Calculated properties

| formula | symmetry | case | theory | remark | result |
|---|---|---|---|---|---|
| Ba2PtGa | R3m, No. 160 | - | rev-vdW-DF2 | - | density 6.06 g/cm³; energy above competing phases 24 meV/atom; states at Fermi level 1.06 per eV per atom |
| Y2HgO4 | P-3m1, No. 164 | temperature: 300 | Boltzmann equation in r2SCAN | - | mean lattice thermal conductivity in r2SCAN at 300 K 6.64 W/(m K); lattice thermal conductivity in its worst direction at 300 K by the Boltzmann equation in r2SCAN 5.87 W/(m K); ratio of the best direction's lattice thermal conductivity to the worst's at 300 K by the Boltzmann equation in r2SCAN 1.20; mean width of the phonons, as a share of their frequency, at 300 K by the Boltzmann equation in r2SCAN 2.13 %; share of the lattice thermal conductivity that is tunnelling between modes at 300 K by the Boltzmann equation in r2SCAN 2.40 % |
| Mg2CoNb2O8 | C2/c, No. 15 | - | r2SCAN | the magnetic order is undecided | net magnetic moment 0.23 μB/atom |
| AgTa3O8 | Ibam | - | r2SCAN | - | lattice thermal conductivity along a at 300 K by the Boltzmann equation in r2SCAN 3.82 W/(m K); lattice thermal conductivity along b at 300 K by the Boltzmann equation in r2SCAN 2.73 W/(m K); lattice thermal conductivity along c at 300 K by the Boltzmann equation in r2SCAN 2.84 W/(m K); free path beyond which half of the heat is carried at 300 K by the Boltzmann equation in r2SCAN 3.7 nm; mean lattice thermal conductivity with one isotope of each element at 300 K by the Boltzmann equation in r2SCAN 3.13 W/(m K); share of the heat-carrying phonons' scattering that is by four-phonon collisions at 300 K by the Boltzmann equation in r2SCAN 10.7 % |
| Pd3Sn2As | Cmc21 | - | r2SCAN | - | shear modulus 35 GPa; Young's modulus 95 GPa |
| MgAl2GeN4 | I-42m | - | derived from AMSET without the carriers' screening of phonons (r2SCAN's bands fitted to HSE06's, with spin-orbit coupling), and from the phonons' Boltzmann equation (r2SCAN) | - | peak figure of merit with holes at 300 K for the calculated lattice 0.0080 |
| YScS2 | R-3m, No. 166 | - | PBEsol | - | calculated band gap 0.00 eV |
| HoNiCu4 | P-6m2, No. 187 | (11-21) surface plane, treated as non-magnetic | PBEsol | - | surface energy 1.71 J/m2 |
| In2SiTe6 | C2/c, No. 15 | - | r2SCAN+rVV10 | - | bulk modulus 16 GPa |
| ZrTi2Ni | Cmcm, No. 63 | (130) surface plane, treated as non-magnetic | r2SCAN | - | surface energy 2.19 J/m2 |
| BiBO3 (bismuth orthoborate) | P21/c, No. 14 | element: O, site: O3 | the Bethe-Salpeter equation for an X-ray absorption spectrum (on r2SCAN's bands) | at one of O's 3 sites | cross-section at the first peak of the O K edge by the Bethe-Salpeter equation 1.61 Mb |
| Hf3Se2 | P63/mmc | (0001) surface | r2SCAN+rVV10 | - | surface energy 1.61 J/m2 |
| AlMoO3 | P21/c | - | r2SCAN+U | - | net magnetic moment 0.00 μB/atom |
| K2Cu3US5 | Cmcm, No. 63 | - | r2SCAN+rVV10 | - | bulk modulus 42 GPa |
| ZnRh2O4 | Fd-3m | - | r2SCAN | - | density 7.20 g/cm³; energy above competing phases -37 meV/atom; cohesive energy 4.53 eV/atom |
| La7Rh3 | P63mc, No. 186 | - | PBEsol | - | formation energy -0.50 eV/atom |